Calculated properties

formula	system	functional	remark	oxygen-17 quadrupolar coupling C_Q [MHz]
InGaZnO<sub>4</sub> in a low-density amorphous state at 5.53 g/cm³	O atom (bonded to 4 In; 3.49 Å from the defect) at interstitial H (charge +1; as a hydroxyl; nearest metals In at 2.6 Å, In at 2.6 Å, In at 2.7 Å, Ga at 2.8 Å and Ga at 2.8 Å)	HSE06 on r2SCAN geometries	such values missed their lab check; a learned potential made the glass; includes a lasting rearrangement of the glass	3.40